Computed values

- reaction of SiH3-SiH3 with H2O in water breaking the Si-Si bond (Si cluster model), alt. to lowest path found, direct mechanism with no adduct intermediate, pure H₂O, 2 additional explicit H₂O: LC-ωPBE-D3(BJ)/SMD//B3LYP-D4 (remark: this method missed its lab check) ΔG‡(25 °C, largest rise from reactants or any earlier minimum) 173.0 kJ/mol
- Si2H6 adsorbed on Si-terminated tetragonal MoSi2(112) precovered with 1.8 C6H6 per nm², A = 1.65 nm²: rev-vdW-DF2 net QTAIM charge on the adsorbate -0.03 e, adsorption-induced work function change 0.01 eV, maximum harmonic vibrational wavenumber of the adsorbate 2152 cm⁻¹
- amorphous-phase In2O3, O atom (neighbours In at 2.05 Å (which has 4 O), In at 2.09 Å (5 O), In at 2.10 Å (6 O); 2.91 Å from the defect) at an O vacancy (charge 0; the missing O was bonded to 4 In; nearest metals In at 1.9 Å, In at 2.1 Å, In at 2.3 Å, In at 2.8 Å and In at 3.9 Å), spectral broadening 1 eV, measured ZnO peak used as the energy calibration standard: r²SCAN with half a core hole (remark: not checked against measurements; a learned potential made the glass; the structure isn't a minimum in HSE06; it may ionize in a larger cell) maximum cross-section σ_max of the 1st of 2 O K-edge absorption peaks 0.94 Mb, O K-edge absorption cross section at the 2nd of 2 peaks 0.88 Mb
- In DB (neighbors: 2 P, 1 O) near the Al2O3/InP(001) interface (In-terminated InP), 0.5 Å into the InP from interface 1, the upper cation-terminated (001) face of InP against Al2O3, total charge 0, reaction: In-H → bare In + H on a nearby anion: r²SCAN + transition-state theory with a kT/h prefactor (remark: one path at one site in one model; not checked against measurements) log10 kf (kf in s⁻¹, ZPE-corrected) at 125 °C 1.5, log10 kf (kf in s⁻¹, ZPE-corrected) at 400 °C 6.4, log10 of the backward rate constant in s⁻¹, including ZPE correction, at 125 °C 10.3, log10 of the backward rate constant in s⁻¹, including ZPE correction, at 400 °C 11.6
- 2D Ga2S3 monolayer of the α-In2Se3 structure type, in a form with both metals fourfold, on the polar form's lattice: r2SCAN meta-GGA (remark: not checked against measurements) energy measured from that of the polar configuration 75.21 meV per 5-atom cell
- α-cristobalite SiO2 (101) with silanol number αOH = 4.9 nm⁻² (single silanols), C atom (in C5H5Ni; bonded to H, 2 C and Ni; one of 5 alike) of the adsorbed product of the step O-H* + NiCp2 → O-Ni(C5H5)* + CpH, coverage 0.61 × 10¹⁴ cm⁻²: r²SCAN on r²SCAN+rVV10 geometries (remark: the product may have lower forms) ground-state partial charge on C from Bader analysis -0.17 e, Bader charge on core-ionised C, counting the hole's positive charge -1.22 e, Bader electrons gained by the adsorbate upon core-hole creation (overestimates the charge transfer) 0.16, initial-state ΔBE(C 1s) range across like atoms (max − min) 0.14 eV
- gas-phase ion-pair formation e⁻ + Ti(MeCp)H3 → TiH3⁺ (rearranged) + MeCp⁻ + e⁻: CCSD(T)//ωB97X-D3(BJ) (remark: not checked against measurements; some of this molecule's thresholds have a large triples correction) thermochemical onset at 0 K 9.87 eV
- TaC (space group Fm-3m), freestanding 1.79 nm thick membrane with (100) surface orientation, made, 8-layer slab at 300 K, current in the [001] direction: r2SCAN meta-GGA (remark: not checked against measurements) ballistic Landauer conductance per unit width at μ − EF = -0.2 eV 20.3 G₀/nm, ballistic Landauer conductance per unit width at μ − EF = -0.1 eV 21.1 G₀/nm, ballistic Landauer conductance per unit width at μ − EF = +0.1 eV 22.6 G₀/nm, ballistic Landauer conductance per unit width at μ − EF = +0.2 eV 23.2 G₀/nm
- ScF3(100), fivefold site, top Sc atom (originally bonded to 5 F) carrying 3 C2H5 (the surface has 3 F fewer), cell area 1.62 nm²: r²SCAN+rVV10 (remark: includes a rearrangement of the surface) QTAIM charge of the Sc atom 2.09 e, total ligand charge from Bader analysis -1.62 e, outward shift of the Sc atom 0.01 Å, d_min(Sc–surface) 2.01 Å, residual coordination number of the Sc atom to the surface 3
- CH3(ads) on (Al,Co)-terminated CoAl(110) with PF3(ads) already present at 3.3 nm⁻², A = 0.91 nm²: optB88-vdW//rev-vdW-DF2 (remark: the same calculation in rev-vdW-DF2 missed its lab check on clean surfaces) adsorption energy (negative values indicate binding) -2.26 eV, ΔE_ads relative to the clean surface (positive = weaker adsorption) -0.09 eV
- rutile (TiO2), Os(Ti), N↑ − N↓ equivalent to 3 μB at q = +1 and 2 μB at q = 0: HSE06 hybrid DFT (remark: depends on the cell's size; such energies were too low in their lab check) vertical PL energy, conduction band electron captured by the defect at q = +1 0.23 eV, vertical photoionisation energy for electron release from charge state 0 2.03 eV
- wurtzite GaN, As(N)–Ca(Ga) complex, charge +2, spin 1/2, about C1 symmetry, nucleus: N with 3 Ga at 1.89 to 1.94 Å and 1 Ca at 2.17 Å, 3.13 Å from the atom with the most spin: r²SCAN on HSE06 geometries ¹⁴N quadrupole coupling constant e²qQ/h -2.35 MHz, net spin within the atom's Voronoi cell 0.092 electrons
- β-Si3N4(0001) functionalized with NH2 at 6.0/nm² and NH at 6.0/nm², band of the Si-N stretch of NH2 bonded to Hf and Si (mixed with the motion of the slab's own bonds; 5 modes per cell) at the reacting site before the step N-HfCl3* + NH3 → N-HfCl2(NH2)* + HCl (earlier: HfCl4 binds at N-H and loses Cl as HCl), simulation cell of 1.5 nm²: r²SCAN+rVV10 average bond length for the stretching mode 1.758 Å, Cartesian IFC between the bonded atoms in the bond direction 16.4 eV/Å², relative weight of the specified vibration in the band 52 %
- ZrS2 (space group P-3m1), (10-10) surface plane, 1T, slab thickness 15.9 Å, relaxed in 1×1, interplanar spacing at the cut 1.06 Å, S outermost on both surfaces, for Zr lying 1.30 Å under the outermost atom: r²SCAN+rVV10 outward relaxation relative to the bulk-terminated position -0.07 Å, displacement parallel to the surface from the ideal bulk site 0.34 Å, Bader charge 2.13 e, shortest zirconium-sulfur distance 2.448 Å
- vacuum-separated Hf0.5Zr0.5O2 (001) slab containing 6 cation planes and constructed from the non-centrosymmetric orthorhombic structure (space group Pca2_1), polar axis ∥ c, Hf–Zr alternating planes, 1×2 cell, 2(OH⁻ on +P face + H⁺ on −P face), 2 In on Hf and 1 V_O per 53 Å² cell, dopants at the +P surface, in its outermost cation layer: r²SCAN on r²SCAN+rVV10 geometries (remark: the same calculation in r2SCAN+rVV10 missed its lab check; includes a lasting rearrangement of the host; includes a rearrangement of a face with the dopants in the middle) segregation energy of indium relative to the middle of the film, negative if favourable -0.196 eV per In
- ZB GaAs, N(As)–V(As) complex, total magnetic moment 1 μB for q = 0 and 0 μB for q = -1, metastable configuration at q = 0: HISS (remark: one charge is never the lowest (negative U); such values missed their lab check) vertical PL energy, conduction band electron captured by the defect at q = 0 0.14 eV, vertical photoionisation energy for electron release from charge state -1 1.49 eV, classical (Franck-Condon) emission energy for radiative hole capture at charge -1 0.23 eV, Franck-Condon photoionization energy for hole release from charge 0 1.58 eV
- H-terminated Ge(100)-(2×1), one H per dimer atom, after substituting F for 1.6 H per nm², cell area 1.28 nm²: r²SCAN+rVV10 (remark: from a provisional projection) mean ICOHP per F-Ge bond, added F with 1 Ge neighbors -6.69 eV, ⟨ICOBI⟩(F–Ge), added F, CN_Ge = 1 0.66
- amorphous indium gallium zinc oxide with an atomic ratio of In:Ga:Zn = 1:1:4, H atom (neighbours In at 1.78 Å (which has 4 O), In at 2.12 Å (4 O), Zn at 2.19 Å (4 O); nearest O at 2.26 and 2.66 Å) at an O vacancy with one H 2.5 Å away (charge 0; as H on metal; the missing O was bonded to 1 In, 1 Ga and 2 Zn; the metals nearest to the vacant site are Ga at 1.8 Å, Zn at 2.1 Å, In at 2.4 Å, Zn at 2.5 Å and Ga at 3.3 Å): HSE06 on r²SCAN geometries (remark: a learned potential made the glass; this form is never the stable one in HSE06) s-orbital spin population in the atom's PAW sphere 0.009 electrons
- monoclinic Ga2O3, Li(Ga)–N(O) complex, charge +2, spin 1/2, on the Ga site with 4 O at a mean 1.84 Å and the O site with 3 Ga at a mean 1.87 Å, about C1 symmetry, nucleus: Ga with 3 O at 1.80 to 1.86 Å and 1 N at 2.06 Å, 2.06 Å from the atom with the most spin: PBEsol on HSE06 geometries CQ(⁶⁹Ga) 61.7 MHz, net spin within the atom's Voronoi cell 0.011 electrons
- the gas-phase insertion B(CH3)3 + SiHCl → CH3B(CH3)SiHClCH3: collision theory for hard spheres 5 Å across (remark: not checked against measurements; no saddle was found, and the real rate may be far lower; may be far slower at low pressure) log10 k∞ at 100 °C (upper limit, k∞ in cm³ molecule⁻¹ s⁻¹) -9.4, log10 k∞ at 200 °C (upper limit, k∞ in cm³ molecule⁻¹ s⁻¹) -9.3, log10 k∞ at 300 °C (upper limit, k∞ in cm³ molecule⁻¹ s⁻¹) -9.3, log10 k∞ at 400 °C (upper limit, k∞ in cm³ molecule⁻¹ s⁻¹) -9.3
- gaseous MoF5(hmds)⁻, doublet, anion of: (bis(trimethylsilyl)amido)pentafluoromolybdenum: ωB97X-D3(BJ) energy of zero-point vibrations 6.617 eV
- α-Al2O3, Hf(Al)–Si(Al) complex, charge -1, spin 1/2, about C3 symmetry, nucleus: Hf with 6 O at 1.99 to 2.22 Å, part of the defect, 2.66 Å from the atom with the most spin: DD-PBE0 on HSE06 geometries (remark: this charge is never the stable one) net spin within the atom's Voronoi cell 0.042 electrons
- H/Si(100)-(2×1) at 1 ML coverage (one H on each dimerized Si), band of the C-C stretch of CH3 bonded to C (mixed with the symmetric N-C stretch of CH2 bonded to C and N; the 2nd highest in wavenumber of 3 such; one mode per cell) at the reacting site after the step Si-H* + Hf(NEt2)4 → Si-Hf(NEt2)3* + HNEt2, simulation cell of 1.2 nm²: DFT (PBEsol) (remark: the product may have lower forms) average bond length for the stretching mode 1.521 Å
- amorphous In-Zn mixed oxide with a molar In-to-Zn ratio of 2:1, O atom (bonded to 2 In and 2 Zn; 3.97 Å from the defect) at interstitial H (charge +1; as a hydroxyl; nearest metals Zn at 2.5 Å, In at 2.6 Å, In at 2.6 Å, Zn at 2.7 Å and In at 2.8 Å): LAK on r²SCAN geometries (remark: such values missed their lab check; a learned potential made the glass) ¹⁷O quadrupole coupling C_Q (eQV_zz/h) -2.22 MHz